Crystal & System & Theory & Remark & Exit angle of the transmitted H (from the normal) [degrees] & Scattering angle of the transmitted H (from its incident direction) [degrees] \\
\hline
a-SiO$_{2}$ with surface Si–CH$_{3}$ groups (4.1 nm⁻²) & one impact of a neutral 25 eV H atom, incident along the normal, on a line that passes 0.98 Å from H 1.2 Å above the top and 1.54 Å from H 1.4 Å above the top, slab at 0 K & r²SCAN molecular dynamics & not checked against measurements; the slab is thin for this impact; one trajectory, not a mean; a learned potential made the glass & 43 & 43 \\